DFT-HSE06 run on Th3P4-type La3Te4, uniaxially strained by -2% along [110] finished: calculated bandgap = 0.00 eV